Mo3Si (Pm-3n), dissolved Al, rich limits set by the pure elements or spontaneous vacancies, ignoring other compounds
functional: PBEsol on r²SCAN geometries
remark: not checked against measurements; this route is in doubt
equilibrium activation energy of diffusion as an interstitial, from its most stable site (Mo-rich): 8.46 eV
equilibrium activation energy of diffusion as an interstitial, from its most stable site (Si-rich): 6.98 eV

am-InGaZnO4, In atom (bonded to 6 O; 3.64 Å from the defect) at an O vacancy holding one H (charge -1; as H on metal; the missing O was bonded to 1 In and 2 Ga; nearest metals Ga at 1.7 Å, Ga at 1.8 Å, In at 2.4 Å, Zn at 2.8 Å and Zn at 3.2 Å)
functional: DFT (r2SCAN)
remark: not checked against measurements; a learned potential made the glass; metals trap two of the electrons, and in HSE06 such forms are almost never as stable as charge +1; without the cell's charged background, about 0.2 eV higher per unit of positive charge; with the core hole its sign may differ
initial-state In 1s binding-energy shift (relative to its element's mean in the defect-free film): -0.39 eV
initial-state In 1s binding-energy shift (relative to the same atom without the defect): 0.20 eV

near-interface Ge vacancy in SiO2/Si0.5Ge0.5(001) (Si0.5Ge0.5 pseudomorphic to Si), depth in Si0.5Ge0.5 = 3.3 Å relative to interface 2, first-shell neighbours 2×Ge, 2×Si
functional: DFT (r2SCAN)
remark: one site in one model; one charge is only metastable; not converged with the cell's size; the same calculation in HSE06 missed its lab check
transition level above valence band of Si0.5Ge0.5 (+1/0): -0.21 eV

amorphous In-Ga-Zn oxide (In:Ga:Zn = 1:2:1), O atom (bonded to 2 In and 1 Ga; to 1 In, 1 Ga and 1 Zn without the defect; 2.78 Å from the defect) at an O vacancy holding one H (charge +1; as H on metal; the missing O was bonded to 1 In and 2 Zn; nearest metals Zn at 1.9 Å, In at 1.9 Å, Zn at 1.9 Å, Ga at 3.5 Å and Ga at 3.7 Å)
functional: DFT (r2SCAN)
remark: not checked against measurements; a learned potential made the glass; includes a lasting rearrangement of the glass; without the cell's charged background, about 0.2 eV higher per unit of positive charge; with the core hole its sign may differ
initial-state O 1s binding-energy shift (relative to its element's mean in the defect-free film): -0.34 eV
initial-state O 1s binding-energy shift (relative to the same atom without the defect): 0.33 eV

amorphous ZrF4 (a-ZrF4), reaction Zr(NMe2)3* + F* + Ga(NMe2)3(g) → Zr(NMe2)4* + GaF(NMe2)2(g) at a top Zr atom (originally bonded to 6 F), 1.39 nm² surface cell
functional: r²SCAN+rVV10
remark: not checked against measurements; a state may be metastable; one site of one small amorphous model
reaction energy of the ligand's uptake: 1.55 eV

a Si vacancy near the interface of SiO2 on Si0.75Ge0.25(110) strained to Si, 8.7 Å into the Si0.75Ge0.25 from interface 1, at a site bonded to 3 Ge + 1 Si
functional: TASK
remark: one site in one model; the same calculation in HSE06 missed its lab check
effective correlation energy U (charge -1): 0.31 eV
effective correlation energy U (charge -2): 0.35 eV

Fe substituting for Hf at the 180° domain wall on (010) in ferroelectric orthorhombic (Pca2_1) Hf0.5Zr0.5O2, sign change of the tetragonal order parameter at a locally Pbca wall, polar sheets in register, layer-by-layer cation order along c, charge -1 defect at (x, y, z) = (0, 0, 0) of the nonpolar parent cell, one every 53 Å² of wall, O crosses the metal plane during wall migration
functional: LDA on r²SCAN+rVV10 geometries
remark: not checked against measurements; uncorrected for its images' field, which can attract the wall
barrier for the wall to step through the defect (easier direction): 0.772 eV
barrier for the wall to step through the defect (harder direction): 0.790 eV
highest overall climb for the wall to pass the defect (easier direction): 0.811 eV
highest overall climb for the wall to pass the defect (harder direction): 0.812 eV

initially bare GaN(10-10), after adsorbing 12.2 H per nm², reaction H(g) → H(surface), 0.99 nm² cell
functional: rev-vdW-DF2//r²SCAN+rVV10
remark: not checked against measurements
mean reaction energy (from zero up to this coverage): -3.29 eV

Al_Ti in the TiN(001)/a-ZrO2/TiN(001) stack with 5.2 excess O per nm², at interface 1 in the electrode's terminating plane, bound to 5 N + 1 O, defect density 8.6×10¹³ per cm²
functional: LAK
remark: one site in one model
Bader charge of the Al atom: 2.55 e

SiO2 on Si(001), Si atom (bonded to 3 O at 1.61 to 1.62 Å and 1 B at 2.09 Å; bonded to the added B; 0.3 Å into the Si from the interface) at a Si dangling bond (backed by three Si, a model of the Pb1 centre) with B in place of the Si (charge 0; 1.1 Å into the Si from the interface) in a stack
functional: r²SCAN ΔSCF on HSE06 geometries
remark: atoms' shifts narrowly missed their lab check; one small model of the interface; the frozen core made Si's shifts 12% too large in test molecules
core-level Si 2p binding-energy shift (relative to the mean line inside the Si without the defect): 2.24 eV

low-cristobalite SiO2(101) (single-silanol coverage: 4.9 nm⁻²), band of the rock of CH3 bonded to Si (the highest in wavenumber of 3 such; 3 modes per cell) at the reacting site before the step O-SiMe3* + MoO2Cl2 → O-MoO2Cl* + SiMe3Cl (earlier: SiMe3(NMe2) binds at O-H and loses NMe2 as HNMe2), cell area 1.6 nm²
functional: rev-vdW-DF2
remark: such values missed their lab check in r2SCAN+rVV10
harmonic wavenumber (intensity-weighted mean): 839 cm-1

α-AlF3(01-12) carrying one AlF3 adspecies, reaction Al(CH3CN)2* + 3 F* → AlF3(CH3CN)2(g) at the added Al atom (originally bonded to 5 F), 1.92 nm² surface cell
functional: rev-vdW-DF2//r²SCAN+rVV10
remark: not checked against measurements; a state may be metastable
desorption energy of the etch product: 3.50 eV